{"compound": "silicon-I", "system": "nitrogen-antimony pair (N(i)–Sb(Si)), charge +1, Cs symmetry, local vibrational mode: the 2nd highest of 2", "method": "PBEsol at r2SCAN's lattice", "harmonic wavenumber for a supercell of 64 lattice sites with single-k-point sampling [cm^-1]": 769}
{"compound": "α-cristobalite SiO2(101) with 4.9 single silanols per nm²", "system": "band of the Si-O stretch of OH bonded to Si (mixed with the torsion of OH bonded to Si; motion of the slab's own bonds; 2 modes per cell) at the reacting site after the step O-H* + Hf(NEtMe)4 → O-Hf(NEtMe)3* + HNEtMe, 1.6 nm² cell", "method": "rev-vdW-DF2", "remark": "such values missed their lab check in r2SCAN+rVV10; the product may have lower forms", "intensity-weighted average harmonic wavenumber [cm^-1]": 953}